Calculated properties

Task: estimate the transition-state theory on r²SCAN+rVV10 result for the reaction O-H* + Ru(tmm)(CO)3 → O-Ru(CO)3(tmm·H)* (Ru(tmm)(CO)3 = tricarbonyl(trimethylenemethane)ruthenium) at a full inhibitor layer of aniline (bound by aniline → C6H6N* + H*; 1.4 per nm²), less one molecule per cell, on dried amorphous SiO2, with strained, exposed Si and 1.4 free OH per nm² (1.45 nm² cell, gas at 10 Pa) (remark: not checked against measurements; one patch of a glass that a learned potential made; the slab has a lower form; with estimated vibrations).
Answer: Arrhenius activation energy of the reaction from the adsorbed state (250 °C) 1.02 eV, log10 of the prefactor of the reaction from the adsorbed state in s⁻¹ (250 °C) 12.5, log10 of the rate constant of the reaction from the adsorbed state in s⁻¹ (250 °C) 2.7, log10 of the reverse rate constant in s⁻¹ (250 °C) 0.5 and log10 of the forward rate per site in s⁻¹, ignoring the reverse reaction (250 °C) -5.3

Q: What does transition-state theory on optB88-vdW//r²SCAN+rVV10 give for the reaction AlCl3 → AlCl2* + Cl* at a full inhibitor layer of aniline (bound by aniline → C6H6N* + ½ H2; 1.9 per nm²) on Ru (0001), bare (1.57 nm² surface unit cell, gas-phase pressure of 10 Pa) (remark: not checked against measurements; an unconfirmed saddle; with estimated vibrations)?
A: The Arrhenius activation energy of the reaction from the adsorbed state (250 °C) is 0.20 eV, the log10 of the rate constant of the reaction from the adsorbed state in s⁻¹ (250 °C) is 11.2, the log10 of the reverse rate constant in s⁻¹ (250 °C) is 2.7 and the log10 of the reaction probability per collision (250 °C) is 0.0.